wakefieldite (yttrium vanadate) | revPBE (remark: doubtful: it includes the strain energy of another functional's geometry) | E_f -2.92 eV atom⁻¹
monoclinic Ga3PAsSb (Cm, monoclinic) | PET-OMAD-S (machine-learned potential) | E_f -0.26 eV atom⁻¹
monoclinic SnGe2Si5C4 (Pm, monoclinic) | rSCAN (remark: doubtful: it includes the strain energy of another functional's geometry) | E_f 0.61 eV atom⁻¹
cubic PtPdSi (F-43m, cubic) | PET-OMat-S (machine-learned potential) | E_f -0.69 eV atom⁻¹